First-principles data

| Crystal | Space group | Case | Theory | Result |
|---|---|---|---|---|
| cubic cesium silver antimony bromide | - | (001)-plane biaxial strain: -3% | r2SCAN meta-GGA | density 4.736 g/cm³; mean distance to the nearest neighbour 2.955 Å; shortest distance from Ag to its first shell of neighbours 2.693 Å; longest distance from Ag to its first shell of neighbours 2.944 Å; strain normal to the (001) plane 2.538 % |
| SnPb4Ge5 | I-4 | - | r2SCAN meta-GGA | density 6.966 g/cm³; mean distance to the nearest neighbour 2.704 Å; lattice constant a 9.956 Å; lattice constant c 6.304 Å; mean distance from the Pb site to its 4 nearest neighbours 2.743 Å |
| ordered NiS₀.₅Te₀.₅ | #8 | - | DFT (PBEsol) | density 6.696 g/cm³; mean distance to the nearest neighbour 2.210 Å; lattice constant a 6.775 Å; lattice constant b 3.580 Å; lattice constant c 5.822 Å; β of the conventional cell 103.3 ° |
| TaNb3P4 | Cc | Cc order with 38% unlike pairs | r2SCAN meta-GGA | density 7.626 g/cm³; mean distance to the nearest neighbour 2.533 Å; lattice constant a 9.429 Å; lattice constant b 9.429 Å; lattice constant c 6.184 Å; β of the conventional cell 112.4 ° |
| NbMoSe₂Te₂ | #187 | - | PBE+D3(BJ) | density 7.442 g/cm³; mean distance to the nearest neighbour 2.667 Å; lattice constant a 3.398 Å; lattice constant c 13.44 Å; mean distance from the Nb site to its 6 nearest neighbours 2.779 Å |
| InAu2Sb | P-6m2 | - | DFT (PBE) | density 11.06 g/cm³; mean distance to the nearest neighbour 2.854 Å; lattice constant a 4.403 Å; lattice constant c 5.639 Å; mean distance from the Au site to its 8 nearest neighbours 2.885 Å |
| lanthanum scandium oxide (La₅ScO₉) | #156 | - | DFT (PBEsol) | density 6.465 g/cm³; mean distance to the nearest neighbour 2.332 Å; lattice constant a 3.844 Å; lattice constant c 17.73 Å; mean distance from the Sc site to its 4 nearest neighbours 2.182 Å |
| sodium strontium cadmium antimonide (Na₂SrCdSb₂) | #26 | - | DFT (PBEsol) | density 4.713 g/cm³; mean distance to the nearest neighbour 3.069 Å; lattice constant a 4.747 Å; lattice constant b 9.080 Å; lattice constant c 8.003 Å; mean distance from the Na site to its first shell of neighbours 3.598 Å |
| Zr-Pd-Au-In compound ZrPdAuIn | #99 | - | DFT (PBE) | density 10.73 g/cm³; mean distance to the nearest neighbour 2.901 Å; lattice constant a 3.492 Å; lattice constant c 6.465 Å; mean distance from the Pd site to its 9 nearest neighbours 2.930 Å |
| AgGaSeS | #24 | - | DFT (PBE) | density 4.994 g/cm³; mean distance to the nearest neighbour 2.428 Å; lattice constant a 5.824 Å; lattice constant b 5.995 Å; lattice constant c 10.99 Å; mean distance from the Ga site to its 4 nearest neighbours 2.400 Å |
| Mg₃Hg₃S₅Se | #156 | - | DFT (PBEsol) | density 6.481 g/cm³; mean distance to the nearest neighbour 2.657 Å; lattice constant a 3.799 Å; lattice constant c 18.73 Å; mean distance from the Hg site to its 6 nearest neighbours 2.747 Å |
| Al₅C₃As | #186 | - | DFT (PBEsol) | density 3.359 g/cm³; mean distance to the nearest neighbour 2.050 Å; lattice constant a 3.440 Å; lattice constant c 23.73 Å; mean distance from the As site to its 4 nearest neighbours 2.365 Å |
| bismuth aluminum oxide (Bi₃AlO₆) | #8 | - | DFT (PBE) | density 8.275 g/cm³; mean distance to the nearest neighbour 2.081 Å; lattice constant a 14.08 Å; lattice constant b 3.378 Å; β of the conventional cell 121.9 °; mean distance from the Bi site to its first shell of neighbours 2.395 Å |
| WNbS₂Te₂ | #187 | - | PBE+D3(BJ) | density 7.976 g/cm³; mean distance to the nearest neighbour 2.612 Å; lattice constant a 3.280 Å; lattice constant c 13.32 Å; mean distance from the Nb site to its 6 nearest neighbours 2.786 Å |
| CdZnS2 | P-6m2 | - | rVV10 | density 3.941 g/cm³; mean distance to the nearest neighbour 2.401 Å; lattice constant a 4.063 Å; lattice constant c 14.26 Å; mean distance from the Cd site to its 3 nearest neighbours 2.440 Å |
| ordered InP₀.₂₅As₀.₇₅ | #8 | - | DFT (PBE) | density 5.151 g/cm³; mean distance to the nearest neighbour 2.632 Å; lattice constant a 14.38 Å; lattice constant b 4.337 Å; lattice constant c 7.507 Å; β of the conventional cell 100.1 ° |
| YAlN2 | P4/mmm | - | DFT (PBEsol) | density 5.004 g/cm³; mean distance to the nearest neighbour 2.277 Å; lattice constant a 3.239 Å; lattice constant c 4.553 Å; mean distance from the Y site to its 6 nearest neighbours 2.286 Å |
| In2GaN3 | Imm2 | - | DFT (PBEsol) | density 6.747 g/cm³; mean distance to the nearest neighbour 2.019 Å; lattice constant a 3.394 Å; lattice constant b 10.23 Å; lattice constant c 4.837 Å; mean distance from the N site to its 4 nearest neighbours 2.091 Å |
| TaReS₃Se | #156 | - | PBE+D3(BJ) | density 8.237 g/cm³; mean distance to the nearest neighbour 2.446 Å; lattice constant a 3.275 Å; lattice constant c 11.77 Å; mean distance from the Ta site to its 6 nearest neighbours 2.461 Å |
| NiGe | Pm-3m | - | DFT (PBE) | density 8.265 g/cm³; mean distance to the nearest neighbour 2.578 Å; lattice constant a 2.977 Å; mean distance from the Ge site to its 8 nearest neighbours 2.578 Å |
| AuFeTe2 | P-3m1 | - | DFT (PBE) | density 9.748 g/cm³; mean distance to the nearest neighbour 2.707 Å; lattice constant a 4.219 Å; lattice constant c 5.615 Å; mean distance from the Fe site to its 8 nearest neighbours 2.707 Å |
| ordered NbSSe₀.₅Te₀.₅ | #156 | - | PBE+D3(BJ) | density 6.035 g/cm³; mean distance to the nearest neighbour 2.539 Å; lattice constant a 3.406 Å; lattice constant c 12.50 Å; mean distance from the Nb site to its 6 nearest neighbours 2.579 Å |
| Sr-Li compound SrLi | #221 | - | DFT (PBEsol) | density 2.128 g/cm³; mean distance to the nearest neighbour 3.633 Å; lattice constant a 4.195 Å; mean distance from the Li site to its 8 nearest neighbours 3.633 Å |
| Y3InN4 | C2/m | - | DFT (PBE) | density 6.327 g/cm³; mean distance to the nearest neighbour 2.417 Å; lattice constant a 11.33 Å; lattice constant b 3.449 Å; lattice constant c 5.959 Å; β of the conventional cell 99.38 ° |